{"formula": "CdPb₄TeSe₄", "sg": "I4/m", "xc": "r2SCAN", "remark": "doubtful: the cell and its end members may not have kept one structure", "energy of mixing from Pb4CdTe5 and Pb4CdSe5 in the I4/m structure [meV/atom]": 11.18}
{"formula": "CdPb₄Te₃Se₂", "sg": "C2/m", "xc": "BEEF-vdW", "remark": "doubtful: the cell and its end members may not have kept one structure", "energy of mixing from Pb4CdTe5 and Pb4CdSe5 in the I4/m structure [meV/atom]": 14.20}